First-principles data

With r2SCAN + one-dimensional multiphonon theory with HSE06 coupling, we obtain for the point defect N_i in 4H-SiC (spin magnetic moments of 1 and 0 μB in charge states +2 and +1, respectively) (remark: one charge would lose its carrier to a band; such values missed their lab check badly, and real capture can be far faster) a direct multiphonon capture cross-section at 300 K (hole capture at charge +1) of 3.4e-21 cm².

Calculations on the point defect Mn_Si in β-Si3N4 (spin magnetic moments of 4 and 5 μB in charge states -1 and -2, respectively) with HSE06 + one-dimensional multiphonon theory (remark: from an extrapolated curve; other routes probably dominate; such values missed their lab check badly, and real capture can be far faster) yield a direct multiphonon capture cross-section at 300 K (hole capture at charge -2) of 1.4e-23 cm², a direct multiphonon capture cross-section at 150 K (hole capture at charge -2) of 1.4e-23 cm², a direct multiphonon capture cross-section at 450 K (hole capture at charge -2) of 3.4e-23 cm², a direct multiphonon capture coefficient at 300 K (hole capture at charge -2) of 1.6e-16 cm³/s and an activation energy of the capture cross-section near 300 K (hole capture at charge -2) of 0.03 eV.

Calculations on the v_O–Sn_In pair in monoclinic InGaZnO4 (P2/m) (with cation ordering, the In site having 6 O at 2.19 Å on average and the O site 1 Ga + 3 In at 2.15 Å on average, spin moment 0 μB at charge +3 and 1 μB at charge +2, metastable form taken at charge +2) with HSE06 + one-dimensional multiphonon theory (remark: one charge is never the lowest (negative U); the pair isn't bound at some charges; one vibration describes it poorly; from an extrapolated curve; near or past the s-wave limit, so it only shows fast capture; such values missed their lab check badly, and real capture can be far faster) yield a direct multiphonon capture cross-section at 300 K (electron capture at charge +3) of 4.1e-12 cm², a direct multiphonon capture cross-section at 150 K (electron capture at charge +3) of 3.9e-12 cm², a direct multiphonon capture cross-section at 450 K (electron capture at charge +3) of 4e-12 cm², a direct multiphonon capture coefficient at 300 K (electron capture at charge +3) of 9.7e-05 cm³/s and an activation energy of the capture cross-section near 300 K (electron capture at charge +3) of 0.00 eV.

Calculations on the point defect Cu_Hf in monoclinic HfO2 (P2_1/c) (spin magnetic moments of 2 and 1 μB in charge states +1 and 0, respectively) with HISS + one-dimensional multiphonon theory with HSE06 coupling (remark: the same atoms are lower as another defect; the spin is unsure; the host also self-traps holes; near or past the s-wave limit, so it only shows fast capture; such values missed their lab check badly, and real capture can be far faster) yield a direct multiphonon capture cross-section at 300 K (hole capture at charge 0) of 2e-14 cm².

Calculations on S on Si's site next to Sn on Si's site in diamond cubic Si (Fd-3m) (net spin 1 μB at charge +1 and 0 μB at charge 0) with HISS + one-dimensional multiphonon theory with HSE06 coupling (remark: from an extrapolated curve; other routes probably dominate; such values missed their lab check badly, and real capture can be far faster) yield a direct multiphonon capture cross-section at 300 K (electron capture at charge +1) of 4.8e-16 cm².

With HSE06 + one-dimensional multiphonon theory, we obtain for the point defect P_O in MgO (spin magnetic moments of 1 and 0 μB in charge states 0 and -1, respectively) (remark: the carrier changes its orbital on the way; from an extrapolated curve; other routes probably dominate; such values missed their lab check badly, and real capture can be far faster) a direct multiphonon capture cross-section at 300 K (hole capture at charge -1) of 1.1e-21 cm², a direct multiphonon capture cross-section at 150 K (hole capture at charge -1) of 6.3e-22 cm², a direct multiphonon capture cross-section at 450 K (hole capture at charge -1) of 4.6e-21 cm², a direct multiphonon capture coefficient at 300 K (hole capture at charge -1) of 8.4e-15 cm³/s and an activation energy of the capture cross-section near 300 K (hole capture at charge -1) of 0.06 eV.

Calculations on the point defect S_O in m-ZrO2 (O site with 3 Zr ligands, mean bond length 2.09 Å, net spin moment 0 μB when the charge is +4 and 1 μB when it is +3) with DD-r2SCAN + one-dimensional multiphonon theory with HSE06 coupling (remark: it has rearranged away from the named sites; one charge is never the lowest (negative U); a lower electronic state was found; one vibration describes it poorly; the host also self-traps holes; the repulsion is overstated; depends on where the coupling is taken; such values missed their lab check badly, and real capture can be far faster) yield a direct multiphonon capture cross-section at 300 K (hole capture at charge +3) of 1.1e-21 cm².

Calculations on the point defect Te_O in β-Ga2O3 (C2/m) (O site with 3 Ga ligands, mean bond length 1.91 Å, net spin moment 1 μB when the charge is +3 and 0 μB when it is +2) with r2SCAN + one-dimensional multiphonon theory with HSE06 coupling (remark: one charge is never the lowest (negative U); the host also self-traps holes; the repulsion is overstated; such values missed their lab check badly, and real capture can be far faster) yield a direct multiphonon capture cross-section at 300 K (hole capture at charge +2) of 2.4e-24 cm².